Computed values

We ran SCAN on AsIn$_2$Sb [P3m1] (remark: doubtful: it includes the strain energy of another functional's geometry) and found that its formation enthalpy is -0.21 eV/atom.

When C$_5$Ge$_3$Si$_4$Sn$_4$ [P3m1] is calculated with vdW-DF-cx (remark: doubtful: it includes the strain energy of another functional's geometry), the formation enthalpy is 0.52 eV/atom.

When MgO$_2$Zn [R-3m] ((0001) plane strained biaxially by +1.2%) is calculated with CHGNet 0.3.0 (machine-learned potential), the strain energy is 2.525 meV/atom and the avg. in-plane stress (+ = tension) is 3.319 GPa.

When CdHgS$_2$ [P4/mmm] is calculated with PBE, the volumetric mass density is 7.396 g/cm^3, the mean nearest-neighbour (NN) spacing is 2.764 Å, the a-axis length is 3.913 Å, the lattice parameter c is 5.528 Å and the Cd-site bond length averaged over the 6 nearest neighbours is 2.766 Å.

We ran PBEsol on As$_2$HfOs$_2$Ti [Amm2] ((100) plane strained biaxially by -1%) (remark: doubtful: the average over energy may be far from the value at the Fermi level itself, and can even change the other way) and found that its D(E) averaged from about 0.4 eV below to about 0.4 eV above E$_F$ is 0.537 states/eV per atom.

We ran BLYP+SOC on HfN$_2$W [P-6m2] (remark: doubtful: it includes the strain energy of another functional's geometry) and found that its formation enthalpy is -0.79 eV/atom.

When O$_6$PbSnSr$_2$ [C2/m] ((001) plane strained biaxially by +4.5%) is calculated with CHGNet 0.3.0+D3(BJ) (machine-learned potential), the cell volume per atom is 15.0 Å^3/atom.

We ran PBEsol on CNa$_6$Te [Pmmm] and found that its a-axis length is 5.009 Å, its b-axis lattice constant is 5.594 Å, its lattice parameter c is 8.977 Å, its volumetric mass density is 1.832 g/cm^3 and its mean nearest-neighbour (NN) spacing is 2.639 Å.